Compound & Theory & Remark & Activation enthalpy at 298 K relative to the separated reactants on the singlet surface [kJ/mol] \\
\hline
gas-phase ligand exchange MoCp2Cl2 + AlH3 → MoHCp2Cl + AlH2Cl & ωB97M-V//ωB97X-D3(BJ) & not checked against measurements & 2.7 \\